Simulation summary

Within hybrid DFT (HSE06), the random-alloy phase of (La0.75Dy0.25)2O3 (space group Ia-3) (remark: 4f levels left out) is found to have a calculated minimum direct band gap of 5.14 eV and a calculated bandgap bowing coefficient b of 0.64 eV.
Within hybrid DFT (HSE06), the N–N complex (N_P–N_P) in zinc-blende InP (space group F-43m) is found to have a pair binding energy (p-type limit, EF = Ev, isolated defects minus complex) of -0.12 eV, a pair binding energy (EF = Ev + Eg/2, isolated defects minus complex) of -0.12 eV, a pair binding energy (n-type limit, EF = Ec, isolated defects minus complex) of -0.12 eV and a pair binding energy (neutral defects, isolated defects minus complex) of -0.12 eV.
The (001) surface of CoAl4B2O10 (space group P21/c) (ending in O over O and Al) was studied in r2SCAN+U, where its vertical relaxation of surface oxygen (negative towards the centre of the slab) equals 0.04 Å.
Within r2SCAN+rVV10, Sc2Te3 (space group Fddd) is found to have a Sc–Te nearest-neighbor distance of 2.90 Å.
Within hybrid DFT (HSE06), the random-alloy phase of CuIn0.9Sc0.1O2 (space group R-3m) is found to have a calculated band gap including spin-orbit coupling of 1.86 eV, a calculated minimum of Ec(k) − Ev(k) over the k-points evaluated of 4.42 eV and a calculated bandgap bowing coefficient b of 0.64 eV.
Within PBE0, a W-for-Hf substitution in HfZrO4 (space group Pc) (modeled as an ordered alloy) is found to have a metastable (-1/-2) level relative to the valence band maximum of 5.44 eV.
The Sn–Al complex (Sn_Hf–Al_Hf) in monoclinic HfO2 was studied in hybrid DFT (HSE06) (remark: the host may rearrange around Al_Hf–Sn_Hf(+1)), where its net spin moment at charge +1 equals 2 Bohr magnetons.
Within RPA+ on r2SCAN's orbitals, Ca hopping between interstitial positions in SiGe (ordered zinc-blende, doubly positive) is found to have an energy barrier for migration in three dimensions of 1.58 eV.